According to DFT-r2SCAN, Cl3PbTl (space group Pnma) has a density ρ of 5.37 g/cm3, a ΔE vs. competing phases of 20 meV atom⁻¹ and a cohesion energy of 3.07 eV atom⁻¹.